Calculated properties

Calculations on CaPb3S4 [Cmmm] with r2SCAN+rVV10 yield a Bader partial charge averaged over Ca sites of 1.52 e, a Bader partial charge averaged over Pb sites of 1.06 e and a Bader partial charge averaged over S sites of -1.17 e.
With r2SCAN+rVV10, we obtain for Ca(NH2SO3)2·4H2O [C2/c] a Bader partial charge averaged over Ca sites of 1.70 e, a Bader partial charge averaged over N sites of -1.47 e, a Bader partial charge averaged over H sites of 0.58 e, a Bader partial charge averaged over S sites of 3.94 e and a Bader partial charge averaged over O sites of -1.36 e.